Calculated properties

Q: What does HSE06-D3(BJ)//r2SCAN+rVV10 give for H2 adsorbed on a full inhibitor layer of butylphosphonic acid (bound by BuPO3H2 + OH* → PC4H10O3* + H2O; 3.4 per nm²) on a-TiO2 (4.1 OH/nm²) (cell footprint 1.46 nm²) (remark: r2SCAN+rVV10 missed its lab check on layers' densities and losses; one patch of a glass that a learned potential made)?
A: The molecular adsorption energy (negative if bound) is -0.11 eV.

Q: What does r2SCAN+rVV10 give for WCl5 adsorbed on a full inhibitor layer of bis(dimethylamino)dimethylsilane (bound by SiMe2(NMe2)2 + H* → SiC4H12N* + C2H7N; 1.8 per nm²) on a-Al2O3 (7.2 OH/nm²) (cell footprint 1.11 nm²) (remark: not checked against measurements; it binds more strongly between the inhibitors; one patch of a glass that a learned potential made; the slab has a lower form)?
A: The molecular adsorption energy (negative if bound) is -0.96 eV.

Q: What does optB88-vdW//r2SCAN+rVV10 give for bis(ethylcyclopentadienyl)ruthenium adsorbed on a full inhibitor layer of acetylacetone (enol) (bound by Hacac → C5H7O2* + ½ H2; 3.4 per nm²), less one molecule per cell, on clean TiN(100) (cell footprint 1.78 nm²) (remark: not checked against measurements; its electronic state is in doubt)?
A: The molecular adsorption energy (negative if bound) is -0.79 eV.

Q: What does HSE06-D3(BJ)//r2SCAN+rVV10 give for Hf(NO3)4 adsorbed on a full inhibitor layer of (dimethylamino)trimethylsilane (bound by SiMe3(NMe2) + H* → SiC3H9* + C2H7N; 2.8 per nm²) on a-SiO2 (4.1 OH/nm²) (cell footprint 1.45 nm²) (remark: not checked against measurements; one patch of a glass that a learned potential made; the slab has a lower form)?
A: The molecular adsorption energy (negative if bound) is -0.65 eV.

Q: What does r2SCAN+rVV10 give for methoxo(methyl)bis(methylcyclopentadienyl)hafnium adsorbed on a full inhibitor layer of butanethiol (bound by BuSH → C4H9S* + ½ H2; 6.1 per nm²) on clean (111) surface of copper (cell footprint 1.48 nm²) (remark: not checked against measurements)?
A: The molecular adsorption energy (negative if bound) is -0.54 eV.

Q: What does r2SCAN+rVV10 give for SiH3Cl adsorbed on Si(100) (2×1) reconstructed surface with every dimer atom capped by one H (cell footprint 1.18 nm²) (remark: not checked against measurements)?
A: The molecular adsorption energy (negative if bound) is -0.26 eV.

Task: estimate the r2SCAN+rVV10 result for Mo(CO)6 adsorbed on a full inhibitor layer of methanesulfonic acid (bound by MeSO3H → CH3SO3* + ½ H2; 5.9 per nm²) on clean (110) surface of molybdenum (cell footprint 1.54 nm²) (remark: not checked against measurements).
Answer: molecular adsorption energy (negative if bound) -0.49 eV

Q: What does rev-vdW-DF2//r2SCAN+rVV10 give for tricarbonyl(cycloheptatriene)molybdenum adsorbed on clean (110) surface of tungsten (cell footprint 1.13 nm²) (remark: this method missed its lab check on desorption; the adsorbed molecule has a nearly broken bond)?
A: The molecular adsorption energy (negative if bound) is -5.75 eV.

Task: estimate the ωB97M-V//r2SCAN+rVV10 result for tetrakis(dimethylamido)hafnium adsorbed on a full inhibitor layer of 2,2,6,6-tetramethyl-3,5-heptanedione (enol) (bound by Hthd + NH2* → C11H19O2* + NH3; 1.7 per nm²), less one molecule per cell, on a-Si3N4 surface bearing 4.3 NH2 groups and 4.3 NH groups per nm² (cell footprint 1.16 nm²) (remark: not checked against measurements; one patch of a glass that a learned potential made; the reference layer relaxed to a lower form; the slab has a lower form).
Answer: molecular adsorption energy (negative if bound) -1.18 eV

Q: What does HSE06-D3(BJ)//r2SCAN+rVV10 give for (cyclopentadienyl)tris(dimethylamido)hafnium adsorbed on a full inhibitor layer of trimethoxy(propyl)silane (bound by Si(nPr)(OMe)3 + H* → SiC5H13O2* + CH4O; 2.5 per nm²), less one molecule per cell, on amorphous HfO2 with 6.7 OH per nm² (1.19 nm² cell) (remark: not checked against measurements; one patch of a glass that a learned potential made)?
A: The molecular adsorption energy (negative if bound) is -1.13 eV.

Q: What does r2SCAN+rVV10 give for RuO4 adsorbed on a full inhibitor layer of pivalic acid (bound by tBuCOOH → C5H9O2* + ½ H2; 3.8 per nm²) on clean (0001) surface of ruthenium (cell footprint 1.57 nm²) (remark: not checked against measurements; the inhibitors move aside, over an unknown barrier)?
A: The molecular adsorption energy (negative if bound) is -4.79 eV.

Q: What does r2SCAN+rVV10 give for HfCl4 adsorbed on a full inhibitor layer of butanal (bound by butanal + H* → C4H9O*; 3.0 per nm²), less one molecule per cell, on hydroxylated m-ZrO2(-111) with 4.5 × 10¹⁴ bridging OH/cm² (cell footprint 1.33 nm²) (remark: not checked against measurements; includes a rearrangement of the surface)?
A: The molecular adsorption energy (negative if bound) is -2.94 eV.

Q: What does rev-vdW-DF2//r2SCAN+rVV10 give for tetrakis(dimethylamido)hafnium adsorbed on a full inhibitor layer of trimethoxy(propyl)silane (bound by Si(nPr)(OMe)3 → SiC6H15O3* + ½ H2; 1.8 per nm²), less one molecule per cell, on clean (111) surface of platinum (cell footprint 1.67 nm²) (remark: not checked against measurements)?
A: The molecular adsorption energy (negative if bound) is -2.73 eV.

Task: estimate the rev-vdW-DF2//r2SCAN+rVV10 result for H2 adsorbed on a full inhibitor layer of acetylacetone (enol) (bound by Hacac + OH* → C5H7O2* + H2O; 3.1 per nm²) on a-Ta2O5 (4.7 OH/nm²) (cell footprint 1.27 nm²) (remark: r2SCAN+rVV10 missed its lab check on layers' densities and losses; one patch of a glass that a learned potential made; the slab has a lower form).
Answer: molecular adsorption energy (negative if bound) -0.10 eV

Task: estimate the r2SCAN+rVV10 result for MoO2Cl2 adsorbed on a full inhibitor layer of acetylacetone (enol) (bound by Hacac + OH* → C5H7O2* + H2O; 4.1 per nm²), less one molecule per cell, on model native oxide of Mo: a-MoO3, 4.1 OH nm⁻² (cell footprint 1.46 nm²) (remark: not checked against measurements; it binds more strongly between the inhibitors; one patch of a glass that a learned potential made; the inhibitor has turned some surface atoms into loose molecules, and may etch).
Answer: molecular adsorption energy (negative if bound) -0.60 eV

Q: What does optB88-vdW//r2SCAN+rVV10 give for tetrakis(dimethylamido)hafnium adsorbed on a full inhibitor layer of aniline (bound by aniline + OH* → C6H6N* + H2O; 3.8 per nm²), less one molecule per cell, on model ruthenium native oxide, disordered RuO2 on Ru(0001), OH density 3.8 per nm² (cell footprint 1.57 nm²) (remark: not checked against measurements; its electronic state is in doubt; one patch of a glass that a learned potential made)?
A: The molecular adsorption energy (negative if bound) is -1.28 eV.

Task: estimate the optB88-vdW//r2SCAN+rVV10 result for tricarbonyl(trimethylenemethane)ruthenium adsorbed on a full inhibitor layer of acetylacetone (enol) (bound by Hacac → C5H7O2* + H*; 2.6 per nm²) on bare (001) face of TiSi2 in the C54 structure (Strukturbericht notation) (cell footprint 1.57 nm²) (remark: not checked against measurements; the slab has a lower form).
Answer: molecular adsorption energy (negative if bound) -0.64 eV

Q: What does r2SCAN+rVV10 give for H2 adsorbed on clean (0001) surface of cobalt (cell footprint 0.84 nm²)?
A: The molecular adsorption energy (negative if bound) is -0.34 eV.

Q: What does ωB97M-V//r2SCAN+rVV10 give for tetrakis(dimethylamido)hafnium adsorbed on H-covered Si0.5Ge0.5(100)-(2×1) in which both atoms of every dimer carry one H each (cell footprint 1.22 nm²) (remark: not checked against measurements; one random arrangement of the alloy)?
A: The molecular adsorption energy (negative if bound) is -0.81 eV.

Task: estimate the HSE06-D3(BJ)//r2SCAN+rVV10 result for aniline adsorbed on a-InGaZnO4 (6.9 OH/nm²) (cell footprint 1.16 nm²) (remark: not checked against measurements; one patch of a glass that a learned potential made; the slab has a lower form).
Answer: molecular adsorption energy (negative if bound) -1.20 eV